Crystal & Symmetry & Method & Volume [Å³/atom] \\
\hline
Y$_6$Pd$_2$LiAg$_3$ & I4mm & HISS & 24 \\